Within r2SCAN+rVV10, the etch step (*O)2SiF2 + Cl(g) → (*O)SiClF2 + *O• (Cl• breaking the Si-O back bond, from the Si side) on α-quartz SiO2(0001) slab with 9.7 F nm⁻² on the surface (1.44 nm^2 surface supercell) is found to have a new silicon–chlorine bond length in the product of 2.00 angstrom. Within r2SCAN+rVV10, the etch step (*GeH)(*Si)2Si(OH) + HCl(g) → (*GeH)(*Si)2SiCl + H2O(g) (HCl replacing OH) on dimer-reconstructed (100) face of Si0.5Ge0.5 with OH bound to each dimer's silicon atom and H to its germanium partner, alternating sides along the row (scission of the 1.66 Å bond at the Si center initially coordinated by one O (1.66 Å), two Si (2.35, 2.36 Å) and one Ge (2.47 Å), 1.22 nm² cell) (remark: one random arrangement of the alloy) is found to have an interatomic distance between the newly bonded Si and Cl atoms in the product of 2.09 angstrom. The etch step (*Si)2SiBr2 + HCl(g) → (*Si)SiBr2Cl + *SiH (HCl breaking the Si-Si back bond; once the site has reacted with 1 Br2) on Br-terminated Si(100)-(2×1) (one Br per dimer atom) (supercell cross-section 1.18 nm²) was studied in r2SCAN+rVV10 (remark: includes the strain of a crowded layer; one ligand starts as a bridge to another atom), where its interatomic distance between the newly bonded Si and Cl atoms in the product equals 2.12 angstrom and its interatomic distance between the newly bonded Si and H atoms in the product equals 1.50 angstrom.